With MS-PBEl, we obtain for Ga7Fe5 in I4mm (using the Fe5Sn7 cell parameters) a near-Fermi-level density of states (DOS, window half-width ≈ 0.4 eV) of 0.510 states/eV per atom, a spin polarization around the Fermi energy of -25.89 % and a maximum atom-resolved spin moment of 2.824 Bohr magnetons. Calculations on C3GeSi10 in R3m with GGA-PBEsol yield a near-Fermi-level density of states (DOS, window half-width ≈ 0.4 eV) of 0.206 states/eV per atom.